- Ru(acac)2(CO)2* → Ru(acac)(CO)2* + acac* on Ru(0001) with 5.0 O nm⁻² preadsorbed, 1.59 nm² cell, acac: acetylacetonate: rev-vdW-DF2 (remark: a lower path may have been missed; DFT didn't follow the whole path) transition-state Ru–O bond length for the bond being broken 2.20 Å, rigid-slab imaginary frequency at the first-order saddle point, given as a positive number 53 cm⁻¹, net adsorbate charge at the transition state from Bader analysis -0.69 e, ΔZPE‡ (forward) -0.01 eV